ferroelectric orthorhombic (Pca2_1) HfO2 with 1.56% uncompensated oxygen vacancies (per O site), (001) film at 0% biaxial strain, Hf32O63 cell
functional: DFT-PBEsol
remark: not checked against measurements
cell parameter a: 5.227 angstrom
b-axis length: 5.017 angstrom
unit-cell parameter c: 5.033 angstrom

electron-impact dissociative attachment of SiH3Br gas forming SiH3 and Br⁻
functional: B2GP-PLYP-D3(BJ)//ωB97X-D3(BJ)
remark: not checked against measurements
0 K thermochemical threshold energy: 0.63 eV

F/α-cristobalite SiO2(101) at a coverage of 4.9 nm⁻², etch step (*O)2SiF2 + CH3F(g) → (*O)SiF3 + *OCH3 (CH3F breaking the Si-O back bond; once the site has reacted with 1 HF), 1.63 nm² cell
functional: HSE06-D3(BJ)//r²SCAN+rVV10
remark: r2SCAN+rVV10 missed its lab check on barriers
forward barrier from the adsorbed state: 2.84 eV
energy of the transition state with respect to the infinitely separated reactants: 2.60 eV
reverse activation barrier: 2.83 eV
overall energy barrier (largest rise from any state to a later one): 2.84 eV

gaseous H2NO, name: aminoxyl radical
functional: ωB97M-V//ωB97X-D3(BJ)
O 2p component of the MO hosting the attached electron after geometry relaxation of the anion: 72 %
N 2p component of the MO hosting the attached electron after geometry relaxation of the anion: 19 %
r_rms of the extra electron's orbital in the relaxed anion: 1.3 angstrom

orthorhombic Rh2Si [Pnma], interstitial oxygen atom
functional: DFT-r2SCAN
defect relaxation volume (192-site supercell): 11.2 Å3
shortest defect–Si distance: 1.67 angstrom
Q_Bader(O), defect atom: -1.30 e

gas-phase dissociation SnMe3(O2CH) → SnMe2(O2CH) + CH3
functional: PBE0-D3(BJ)//ωB97X-D3(BJ)
remark: not checked against measurements
bond dissociation energy at 0 K: 2.89 eV

amorphous 4:1:1 indium-gallium-zinc oxide, In atom (bonded to 6 O; 3.60 Å from the defect) at an O vacancy holding two H (charge 0; as two H on metals; the missing O was bonded to 3 In and 1 Zn; nearest metals In at 2.1 Å, In at 2.1 Å, In at 2.1 Å, In at 3.3 Å and In at 3.8 Å)
functional: HSE06 on r²SCAN geometries
remark: such values missed their lab check, which had only other elements; a learned potential made the glass; includes a lasting rearrangement of the glass
¹¹⁵In nuclear quadrupole coupling constant (C_Q): 82 MHz

O vacancy decorated with 2 H atoms near the amorphous SiO2/amorphous InGaZnO4 interface, 1.6 Å into the amorphous SiO2 from interface 1
functional: DFT-r2SCAN
remark: one site in one model; the passivant doesn't stay bonded at the defect; includes a wider rearrangement of the stack; its depth differs with its charge; not checked against measurements
binding energy relative to 2 separated H interstitials 4.1 Å deep in amorphous SiO2 (positive for binding), with the Fermi level at the a-InGaZnO4 VBM: 1.26 eV